- MnCuZn6 (P4/mmm), +2% biaxial strain in the (001) plane: mTASK magnetic moment 0.48 μB per atom
- Mn₃ZnS₂Te₂ (R3m), lattice parameters set to Cd₃ZnS₂Te₂ values: DFT-LDA magnetic moment 1.87 μB per atom
- CePdAs (P6₃/mmc): DFT-LDA magnetic moment 0.32 μB per atom
- Mn₃PdPt₂Ni₆ (C2/m): HSE03 magnetic moment 1.59 μB per atom
- AlB2-type CrB2 (P6/mmm), +0.75% biaxial strain in the (11-20) plane: HSE06 hybrid DFT magnetic moment 0.79 μB per atom
- Na₃MnH₆ (R3̄), (112̄0) in-plane biaxial strain of -2.4%: HSEsol magnetic moment 0.20 μB per atom
- Sc₂TiGaO (P4/mmm): DFT-LDA magnetic moment 0.00 μB per atom
- NaLi₂MoF₆ (R3̄), -3% strain applied along the [0001] axis: DFT (PBEsol) magnetic moment 0.30 μB per atom
- MgPb₂Fe₂S₅ (R3m): DFT (PBEsol) magnetic moment 0.79 μB per atom
- Ca₂Co₃Au (R3̄m), (101̄0) in-plane biaxial strain of -2%: DFT-LDA magnetic moment 0.60 μB per atom
- nickel orthovanadate (Ni₃V₂O₈) (P1̄): MS0 magnetic moment 0.31 μB per atom
- Mn2InSbO6 (R3), on the lattice of Mg2InSbO6: r2SCAN meta-GGA magnetic moment 1.00 μB per atom
- La₂Mn₂O₃Te₂ (I4/mmm), (100) in-plane biaxial strain of -1.6%: LDA+U magnetic moment 0.00 μB per atom
- ScCu₂O₄ (I4₁/a): HSE06 hybrid DFT magnetic moment 0.14 μB per atom
- LuCoPO (P4/nmm), ε_biax = +1.5% in the (001) plane, all other strains zero: rMS-RPBEl magnetic moment 0.13 μB per atom
- NiFe₂ZnN (P4/mmm): optB88-vdW magnetic moment 0.79 μB per atom